Simulation summary

r²SCAN predicts that half-Heusler hafnium nickel stannide in F-43m has a maximum TSM electromechanical coupling k² of 0.0 %, a max. e31,f (clamped film) of 0.07 C/m2 and a (e31,f²/ε)_max of 0.02 GPa.
r²SCAN gives CuAuAl2O4 in P-6m2 a maximum TSM electromechanical coupling k² of 0.0 %, a max. e31,f (clamped film) of 0.07 C/m2 and a (e31,f²/ε)_max of 0.05 GPa.
r²SCAN gives Al5As2PSe3 in Pmm2 a maximum TSM electromechanical coupling k² of 1.1 %, a max. e31,f (clamped film) of 0.16 C/m2 and a (e31,f²/ε)_max of 0.32 GPa.
r²SCAN gives LaGaOS2 in Pca2_1 a maximum TSM electromechanical coupling k² of 0.4 %, a max. e31,f (clamped film) of 0.16 C/m2 and a (e31,f²/ε)_max of 0.22 GPa.
r²SCAN+rVV10 and r²SCAN gives In4Se3S in P6_3mc a maximum TSM electromechanical coupling k² of 0.0 %, a max. e31,f (clamped film) of 0.01 C/m2 and a (e31,f²/ε)_max of 0 GPa.
r²SCAN+rVV10 and r²SCAN predicts that Ba2LuInSe5 in Cmc2_1 has a maximum TSM electromechanical coupling k² of 0.5 %, a max. e31,f (clamped film) of 0.22 C/m2 and a (e31,f²/ε)_max of 0.44 GPa.
r²SCAN predicts that alpha-cristobalite germanium oxide in P4_12_12 has a maximum TSM electromechanical coupling k² of 0.0 %, a max. e31,f (clamped film) of 0.02 C/m2 and a (e31,f²/ε)_max of 0.01 GPa.
r²SCAN predicts that Be2Sn2AsP3 in C2 has a maximum TSM electromechanical coupling k² of 0.1 %, a max. e31,f (clamped film) of 0.08 C/m2 and a (e31,f²/ε)_max of 0.1 GPa.